Computed values

## electron-induced heterolytic cleavage SeH(NiPr2) → Se(NiPr2)⁺ + H⁻ in the gas phase
CCSD(T)//ωB97X-D3(BJ) results
remark: not checked against measurements
thermochemical threshold at 0 K: 9.09 eV

## a shorted capacitor of polar (Pca21) Hf0.5Zr0.5O2 (111) between Ru(0001) electrodes, 6 cation planes thick, ordered alloy, hcp Ru strained to fit the film, abrupt single-domain model, polarization counted from cubic fluorite, with Sc in place of all the outermost cations and 1/2 O removed for each outermost cation at its top interface, polarized away from the top interface, at the interface that the polarization points away from
r2SCAN+rVV10 results
remark: not checked against measurements; the film reconstructed here
areal density of contacts between oxygen in the film and ruthenium in the electrode: 11.0 per nm²
shortest contact distance between film O and electrode Ru atoms: 2.04 angstrom
mean contact distance between the film's oxygen and the electrode's ruthenium atoms: 2.18 angstrom
areal density of contacts between scandium in the film and ruthenium in the electrode: 30.9 per nm²
shortest contact distance between film Sc and electrode Ru atoms: 2.87 angstrom
mean contact distance between the film's scandium and the electrode's ruthenium atoms: 3.34 angstrom

## the reaction CH3CH2I* → CH3CHI* + H* on Rh(111) precovered with 5.0 I per nm², 1.01 nm² cell
r2SCAN+rVV10//rev-vdW-DF2 results
remark: the same calculation in rev-vdW-DF2 missed its lab check on clean surfaces' barriers; the slab's lower magnetic state isn't used
reaction barrier measured from the adsorbed reactant: 1.01 eV
transition-state energy relative to the separately adsorbed products: 0.80 eV
transition-state energy relative to the gas-phase reactant: 0.29 eV

## amorphous indium gallium zinc oxide with an atomic ratio of In:Ga:Zn = 1:4:1, O atom (bonded to 2 Ga and 2 Zn; 3.05 Å from the defect) at an O vacancy (charge 0; the missing O was bonded to 1 In, 1 Ga and 2 Zn; nearest metals Zn at 1.7 Å, In at 1.7 Å, Zn at 1.8 Å, Ga at 2.4 Å and Ga at 3.6 Å)
r²SCAN results
remark: not checked against measurements; a learned potential made the glass; with the core hole its sign may differ
initial-state chemical shift of the O 1s binding energy from its mean in the defect-free film: 0.34 eV
initial-state contribution to the O 1s binding energy shift, referenced to the same atom with no defect present: -0.09 eV

## Pb-doped GaN (P63mc, 6.25% of Ga sites substituted, 2.7×10²¹ cm⁻³), neutral dopants arranged periodically, fixed undoped r2SCAN cell, without spin-orbit interaction
LAK on r2SCAN geometries results
remark: not checked against measurements; its carriers are neither clearly free nor bound
calculated majority-channel Pb s gap-level centroid, E − E_VBM: 2.43 eV
calculated E − E_V at the bottom of the majority-spin Pb s gap level: 2.23 eV
calculated upper edge of the majority-spin lead s level in the band gap above the valence-band maximum: 2.64 eV
occupation of the majority-spin Pb s level in the band gap: 93 %
on-site Pb contribution to the majority-channel Pb s state in the forbidden gap: 33 %

## N on O's site near the interface of amorphous Al2O3 on amorphous InGaZnO4, 2.6 Å into the amorphous Al2O3 from interface 2, at a site bonded to 2 Al
r²SCAN results
remark: one site in one model; one charge is only metastable; the same calculation in HSE06 missed its lab check
E(0/-1) − E_V, with E_V of amorphous InGaZnO4: 1.84 eV

## clean Ge(100)-p(2×2) with buckled dimers, surface Ge atom (bonded to 3 Ge, and to Al of the adsorbate; 0.3 Å below the adsorbate-free surface's top heavy atom) beside intact adsorbed AlCl3, surface coverage 0.78 nm⁻²
PBEsol ΔSCF on r2SCAN+rVV10 geometries results
remark: its lab check passed, but had no case like this; a 3p hole stands in for the 3d one
Ge 3d5/2 core ionization energy (relative to the vacuum level of the surface with no adsorbate, calibrated using one experimental peak): 33.64 eV
germanium 3d5/2 core-electron binding energy shift (ΔCEBE) from the same level in the substrate: -0.18 eV

## polar o-phase (Pca21) Hf0.5Zr0.5O2 (101) film with 8 layers of metal ions and vacuum on both sides, polar axis along c, alternating Hf and Zr planes, 3 H2O adsorbed per 37 Å² surface cell on each side
one-shot HSE06 on r2SCAN+rVV10 orbitals and geometries results
remark: not checked against measurements; it may have no barrier to the lower form; sensitive to the arrangement of H; only metastable; the k-mesh can miss a band edge
IE (positive polar face): 5.10 eV
electron affinity of the positive polar surface: 0.65 eV
χ (P⁻ surface): 3.20 eV
calculated band gap E_g (counting any surface states): 4.45 eV

## amorphous gallium zinc oxide with an atomic Ga:Zn ratio of 5:1, O atom (bonded to 3 Ga; 3.61 Å from the defect) at an O vacancy with one H 2.0 Å away (charge -1; as H on metal; the missing O was bonded to 3 Ga; the metals nearest to the vacant site are Ga at 1.2 Å, Ga at 1.5 Å, Ga at 2.9 Å, Ga at 3.3 Å and Ga at 3.5 Å)
HSE06 on r2SCAN geometries results
remark: such values missed their lab check; a learned potential made the glass; metals trap two of the electrons; includes a lasting rearrangement of the glass
¹⁷O quadrupole coupling constant (C_Q): 5.33 MHz

## antipolar orthorhombic (Pbca) HfO2 with Sr on 6.25% of the cation sites and compensating vacancies on 3.12% of the O sites, clamped to the polar phase's (001) plane at 0% biaxial strain, in its own lowest orientation, one quasi-random Hf30Sr2O62 cell
r2SCAN+rVV10 results
remark: not checked against measurements
min(a_pc, b_pc, c_pc): 5.021 angstrom
intermediate pseudo-cubic cell parameter: 5.114 angstrom
longest pseudocubic lattice parameter: 5.258 angstrom

## amorphous phase of SnO2, reaction Sn-O + H2 → Sn-H + H-O of one molecule with one Sn-O bond, one bond chosen as representative, 2.03 Å long, coordination 6 O at the attacked Sn and 3 Sn at the leaving O, angles to the bond at that O 107° and 127°
r2SCAN+rVV10 results
remark: a learned potential made the glass; other bonds change too; reducing the cations instead may be far more favourable; the attacked bond doesn't fully break
change in zero-point energy on reaction (from the free molecule and the empty glass): 0.23 eV

## net deposition reaction WF6 (g) + 3⁄2 SiH4 (g) -> W (s) + 3⁄2 SiF4 (g) + 3 H2 (g)
ωB97M-V with measured sublimation enthalpies results
remark: this method missed its lab check
Δ_rH(298 K): -6.28 eV

## the reaction Si2H6* → 2 SiH3* on Si-terminated HfSi(210) (axes b < c < a)
harmonic transition-state theory on optB88-vdW//rev-vdW-DF2 results
remark: the same calculation in rev-vdW-DF2 missed its lab check on barriers; an adsorbate has partly split
log10 of the forward rate constant in s⁻¹ at 200 °C: 7.1
log10 of the forward rate constant in s⁻¹ at 300 °C: 8.1
log10 of the forward rate constant in s⁻¹ at 400 °C: 8.9

## gaseous NbBr3, name: niobium tribromide
binary-encounter-Bethe (BEB) theory on G0W0 levels//ωB97X-D3(BJ) results
remark: not checked against measurements
maximum total electron ionization cross section σ_max: 17.9 Å²
electron energy at the peak of the ionisation cross section: 61 eV

## bixbyite In2O3 (space group Ia-3), Mg on In's site next to a vacancy of O, on the In site with 6 O neighbours at a mean 2.19 Å, net spin 1 μB at charge +2 and 0 μB at charge +1, in a metastable form at charge +1
r²SCAN results
remark: one charge would lose its carrier to a band; depends on the cell's size; such values missed their lab check
accepting-mode phonon energy ħΩ for charge state +2, along the +2/+1 configuration coordinate: 19 meV
lattice relaxation energy in charge state +1, starting from the relaxed structure of charge state +2: 0.36 eV
Huang–Rhys factor S for relaxation in charge state +1 from the geometry of charge state +2: 7.0
accepting-mode phonon energy ħΩ for charge state +1, along the +2/+1 configuration coordinate: 37 meV
spectral width of the emission at T = 0 K (e⁻ capture, initial q = +2): 0.37 eV

## bixbyite yttrium oxide, Ge–Zr defect pair (Ge_Y–Zr_Y), ground-state configuration in each charge state
HSE results
remark: not checked against measurements
change in defect formation energy at -1.5% volumetric strain under hydrostatic deformation, charge state 0: -47 meV
change in defect formation energy at +1.5% volumetric strain under hydrostatic deformation, charge state 0: 37 meV
ΔE_f at -2% biaxial strain in the (001) plane, lowest-energy defect orientation, q = 0: -167 meV
ΔE_f at +2% biaxial strain in the (001) plane, lowest-energy defect orientation, q = 0: -91 meV
strain-induced shift in formation energy for the lowest-energy defect orientation, uniaxial stress along [110], -1% strain, q = 0: -65 meV
strain-induced shift in formation energy for the lowest-energy defect orientation, uniaxial stress along [110], +1% strain, q = 0: -23 meV

## α-quartz germanium dioxide (space group P3_121), Au at an interstitial site (Au_i), atoms exchanged with reservoirs of the pure elements
r2SCAN with HSE06 band edges results
remark: a lower state may be missing; not checked against measurements
energy of defect formation with the Fermi level at the gap centre: 2.06 eV
thermodynamically stable charge state at E_F = E_VBM + E_g/2: 1 e

## the reaction PtF6* → PtF5* + F* on Si-terminated PtSi(011) (axes b < a < c) precovered with 2.5 H per nm², 1.58 nm² cell
r2SCAN+rVV10//rev-vdW-DF2 results
remark: the same calculation in rev-vdW-DF2 missed its lab check on clean surfaces' barriers; any barrier to entering the layer is left out; further bonds break past the saddle
transition-state energy relative to the gas-phase reactant: -7.22 eV

## the gas-phase dissociation VCl3(OtBu)⁺ → VCl3 + OtBu⁺ (rearranged)
ωB97M-V//ωB97X-D3(BJ) results
remark: not checked against measurements
ΔE of dissociation at 0 K: 0.61 eV

## β-Si3N4(10-10) with 4.5 NH2 and 4.5 NH per nm², after adsorbing 3.0 HF per nm², 1.32 nm² cell
r2SCAN+rVV10 results
number of broken back bonds per cell: 0

## amorphous indium gallium oxide with an atomic In:Ga ratio of 1:2, O atom (bonded to 1 In and 2 Ga; 2.84 Å from the defect) at interstitial H (charge +1; as a hydroxyl; nearest metals Ga at 2.3 Å, In at 2.4 Å, In at 2.6 Å, Ga at 2.7 Å and In at 2.9 Å)
HSE06 on r2SCAN geometries results
remark: such values missed their lab check; a learned potential made the glass
¹⁷O quadrupole coupling constant (C_Q): 5.88 MHz

## IrSi (space group Pnma), interstitial Li
optB86b-vdW on r2SCAN geometries results
remark: not checked against measurements
E_sol(Li) vs. bulk Li: 0.39 eV

## ligand-exchange pathway from RuCl4 + Si2H6 to RuHCl3 + SiH3SiH2Cl in the gas phase
transition-state theory with Eckart tunneling on ωB97M-V//ωB97X-D3(BJ) (ωB97X-V for some structures) results
remark: not checked against measurements; a ground state's spin is unsure; a lower saddle may exist
log10(k_∞/cm³ molecule⁻¹ s⁻¹) at 100 °C: -21.9
log10(k_∞/cm³ molecule⁻¹ s⁻¹) at 200 °C: -20.2
log10(k_∞/cm³ molecule⁻¹ s⁻¹) at 300 °C: -19.1
log10(k_∞/cm³ molecule⁻¹ s⁻¹) at 400 °C: -18.3

## cubic NbC (niobium carbide) (space group Fm-3m), Li solute, rich limits from the elemental reference phases or the onset of spontaneous vacancy formation, neglecting secondary compound phases
r²SCAN results
remark: not checked against measurements; this route is in doubt
equilibrium activation energy for diffusion by the interstitial mechanism, relative to its most stable site (Nb-rich limit): 4.79 eV
equilibrium activation energy for diffusion by the interstitial mechanism, relative to its most stable site (C-rich limit): 4.86 eV

## diamond cubic silicon, C–Pt defect pair (C_Si–Pt_Si), ground-state configuration in each charge state
HSE results
defect level E(0/-1) − E_v, hydrostatic strain with ΔV/V₀ = -1.5%: 0.952 eV
defect level E(0/-1) − E_v, hydrostatic strain with ΔV/V₀ = +1.5%: 0.947 eV
ε(0/-1) − E_VBM at -2% (001) biaxial strain, lowest-energy orientation: 0.762 eV
ε(0/-1) − E_VBM at +2% (001) biaxial strain, lowest-energy orientation: 0.679 eV
CTL (0/-1) from the valence band edge at -1% strain, [110] uniaxial loading, most favourable orientation: 0.845 eV
CTL (0/-1) from the valence band edge at +1% strain, [110] uniaxial loading, most favourable orientation: 0.920 eV

## amorphous GeSe2, one H2 molecule, at one cell's lowest site, centred 3.15 Å from the nearest atom of the undisturbed glass, closest contact H to Se 3.05 Å
r2SCAN on r2SCAN+rVV10 geometries results
remark: not checked against measurements; a learned potential made the glass
gas insertion energy E_ins (w.r.t. the free gas, negative for binding): -0.02 eV

## α-AlF3(11-20) slab, reaction Al(PMe3)2* + 3 F* → Al vacancy + AlF3(PMe3)2(g) at a top Al atom (originally bonded to 5 F), surface unit cell of 1.39 nm²
RPBE//r2SCAN+rVV10 results
remark: not checked against measurements; a state may be metastable
energy required for desorption of the etch product: -0.39 eV

## HfS2(P-3m1):Cl_S 1.04%, 3.1×10²⁰ cm⁻³, layered bulk, periodic dopants (q = 0), undoped r2SCAN+rVV10 cell, w/o SOC
LAK on r2SCAN+rVV10 geometries results
remark: not checked against measurements
energy shift on doping of the lowest component of the split conduction band minimum: -0.029 eV
spectral weight of the lowest sublevel of the split CBM: 80 %
energy shift on doping of the second-lowest component of the split conduction band minimum: 0.092 eV
spectral weight of the first excited sublevel of the split conduction band minimum (CBM): 19 %

## a P vacancy near the interface of Al2O3 on In-terminated InP(001), 2.0 Å into the InP from interface 1, the upper cation-terminated (001) face of InP against Al2O3, at a site bonded to 4 In
HSE results
remark: one site in one model; this method missed its lab check
isotropic hyperfine coupling constant A_iso of the 115In nucleus with the most spin density, charge state +2: 2892.1 MHz

## reaction of GeH(OH)2–SiH3 (model compound for SiGe) with HF and the H3O⁺ ion that cleaves the Ge–Si linkage in water, 3 additional explicit water molecules, 1 M preassociated etchant, associative pathway
LC-ωPBE-D3(BJ)/SMD//B3LYP-D4 results
remark: this method missed its lab check
free energy of the pre-reaction complex with respect to the isolated reactants at 25 °C: 10.4 kJ/mol
relative Gibbs free energy of TS1 (Ge-F bond forming and 2 H transfers, 25 °C, separated reactants set to zero): 35.9 kJ/mol
G(adduct intermediate) − G(separated reactants) at 25 °C: 7.8 kJ/mol
free energy of the second transition state (Ge–Si bond breaking and 4 hydrogen transfers) with respect to the isolated reactants at 25 °C: 184.9 kJ/mol
Gibbs free energy change from the separated reactants to the product complex at 25 °C: -8.0 kJ/mol

## wurtzite BeO with Mg on 25% of the cation sites, stress-free, one quasi-random Be36Mg12O48 cell, lowest unconstrained path found for polarization reversal in 48 formula units
r2SCAN+rVV10 results
remark: not checked against measurements
ferroelectric switching barrier: 42.9 meV per formula unit

## initially bare tetragonal SrTiO3(001), SrO-ended, after replacing 14.9 O per nm² by S, surface unit cell of 1.21 nm²
r2SCAN+rVV10 results
remark: a rebuilt layer, which a real surface needn't reach; the slab may be too thin
average Bader atomic charge before the modification, for lifted surface Sr bonded to 4 of the added S: 1.61 e
mean net Bader charge after modification, lifted surface Sr atoms bonded to 4 added S atoms: 1.54 e